Simulation summary

Compound & Symmetry & Method & Result \\
\hline
K3LaCe2Se6 & C2/m & r²SCAN+rVV10 & first-neighbor distance r(Ce–Se) 2.99 Å; first-neighbor distance r(La–Se) 3.02 Å; first-neighbor distance r(K–Se) 3.31 Å \\
CaAu3Si & P4/nmm & DFT-r2SCAN & first-neighbor distance r(Au–Si) 2.34 Å; first-neighbor distance r(Ca–Au) 3.19 Å \\
FeIrCl6 & P-31c & r²SCAN+U+rVV10 & first-neighbor distance r(Ir–Cl) 2.35 Å; first-neighbor distance r(Fe–Cl) 2.40 Å \\
BaTbMn2O5 & P4/nmm & r²SCAN+U & first-neighbor distance r(Mn–O) 1.94 Å; first-neighbor distance r(Tb–O) 2.42 Å; first-neighbor distance r(Ba–O) 2.79 Å \\
Cs2NaCo(CN)6 & P21/c & DFT-r2SCAN & first-neighbor distance r(C–N) 1.16 Å; first-neighbor distance r(Co–C) 1.87 Å; first-neighbor distance r(Na–N) 2.46 Å; first-neighbor distance r(Cs–N) 3.28 Å \\
Y6C3Cl5 & C2/m & DFT-r2SCAN & first-neighbor distance r(Y–C) 2.42 Å; first-neighbor distance r(Y–Cl) 2.67 Å \\
La7IrI12 & R-3 & r²SCAN+rVV10 & first-neighbor distance r(La–Ir) 2.86 Å; first-neighbor distance r(La–I) 3.23 Å \\
Sr3Mn2VO9 & P2/c & r²SCAN+U & first-neighbor distance r(V–O) 1.77 Å; first-neighbor distance r(Mn–O) 1.90 Å; first-neighbor distance r(Sr–O) 2.64 Å \\
Rb2NpI4Cl2 & C2/m & r²SCAN+rVV10 & first-neighbor distance r(Np–Cl) 2.57 Å; first-neighbor distance r(Np–I) 3.00 Å; first-neighbor distance r(Rb–Cl) 3.36 Å \\
MgPd5Cu4 & P4/mmm & DFT-r2SCAN & first-neighbor distance r(Pd–Cu) 2.57 Å; first-neighbor distance r(Mg–Pd) 2.68 Å \\
C22H4F8O2 & P-1 & r²SCAN+rVV10 & first-neighbor distance r(C–H) 1.08 Å; first-neighbor distance r(C–O) 1.22 Å; first-neighbor distance r(C–F) 1.33 Å; C–C nearest-neighbor distance 1.37 Å \\
Ta3Al2Si4 & C2 & DFT-r2SCAN & first-neighbor distance r(Al–Si) 2.60 Å; first-neighbor distance r(Ta–Si) 2.61 Å \\
Ca3La5Te8 & R-3m & r²SCAN+rVV10 & first-neighbor distance r(Ca–Te) 3.16 Å; first-neighbor distance r(La–Te) 3.21 Å \\
Sr2ZnBiP & Cmc21 & r²SCAN+rVV10 & first-neighbor distance r(Zn–P) 2.52 Å; first-neighbor distance r(Sr–P) 2.95 Å; first-neighbor distance r(Zn–Bi) 2.96 Å \\
CrHf3Se8 & R-3m & r²SCAN+rVV10 & first-neighbor distance r(Cr–Se) 2.57 Å; first-neighbor distance r(Hf–Se) 2.65 Å \\
Sr3HfV2O9 & C2 & r²SCAN+U & first-neighbor distance r(V–O) 1.82 Å; first-neighbor distance r(Hf–O) 2.03 Å; first-neighbor distance r(Sr–O) 2.66 Å \\
Zr5FeAu2 & Pbam & DFT-r2SCAN & first-neighbor distance r(Zr–Fe) 2.33 Å; first-neighbor distance r(Zr–Au) 2.79 Å \\
Ba(SCN)Cl & P21/m & DFT-r2SCAN & first-neighbor distance r(C–N) 1.18 Å; first-neighbor distance r(C–S) 1.63 Å; first-neighbor distance r(Ba–N) 2.87 Å; first-neighbor distance r(Ba–Cl) 3.17 Å \\
LiCdCl3 & P21/m & r²SCAN+rVV10 & first-neighbor distance r(Li–Cl) 2.37 Å; first-neighbor distance r(Cd–Cl) 2.60 Å \\
PbCuF6 & P-1 & DFT-r2SCAN & first-neighbor distance r(Cu–F) 1.91 Å; first-neighbor distance r(Pb–F) 2.04 Å \\
Nb3Fe8Zn & R3m & DFT-r2SCAN & Fe–Fe nearest-neighbor distance 2.40 Å; first-neighbor distance r(Nb–Fe) 2.79 Å; first-neighbor distance r(Fe–Zn) 2.81 Å \\
Y2Au4ZnSi3 & P-4m2 & DFT-r2SCAN & first-neighbor distance r(Au–Si) 2.38 Å; first-neighbor distance r(Au–Zn) 2.55 Å; first-neighbor distance r(Y–Si) 3.17 Å \\
BaPdGa3 & I4mm & DFT-r2SCAN & first-neighbor distance r(Pd–Ga) 2.58 Å; first-neighbor distance r(Ba–Ga) 3.39 Å \\
Rb3KAg2As2 & Pm & r²SCAN+rVV10 & first-neighbor distance r(Ag–As) 2.54 Å; first-neighbor distance r(K–As) 3.46 Å; first-neighbor distance r(Rb–As) 3.47 Å; first-neighbor distance r(Rb–K) 3.50 Å; Rb–Rb nearest-neighbor distance 3.52 Å \\